First-principles data

tetragonal ordered Cs0.25Rb0.25K0.5H (I4/mmm)
functional: r2SCAN+rVV10
electron density-of-states effective mass: 0.87 m_0
effective density of states in the conduction band at 300 K: 2e+19 per cm³
spacing of the two lowest CBs: 0.59 eV
effective hole mass: 0.99 m_0
hole DOS effective mass: 1.6 m_0
effective valence band density of states (300 K): 4.9e+19 per cm³

orthorhombic Cs2Th2S5 (Cmce)
functional: r2SCAN+rVV10
barycentre of the filled part of the S 3p band referenced to the valence band edge E_v: -1.80 eV